ωB97M-V/SMD//B3LYP-D4 run on first intermediate of Hf–O bond scission in HfF3-OHf(OH)3 (HfO2 cluster model) by aqueous HF2⁻, 3 further explicit waters, etchant at 1 mol/L, a path on which the metal first binds the new group; at this point: with the bond whole and a new group other than water on the metal finished: Wiberg bond order between the central Hf and the leaving O = 0.50, central Hf atomic charge (IAO) = 1.88 e, IAO partial charge of the leaving oxygen atom = -0.82 e
ωB97M-V/SMD//B3LYP-D4 run on transition state for hydrolysis of the Hf-O bond of the Hf(OH)3-OHf(OH)3 cluster model of HfO2 in water, 2 further explicit waters, in pure water, hydrolysis; at this point: Hf-O breaks finished: Wiberg bond order between the central Hf and the leaving O = 0.06, central Hf atomic charge (IAO) = 1.78 e, IAO partial charge of the leaving oxygen atom = -0.86 e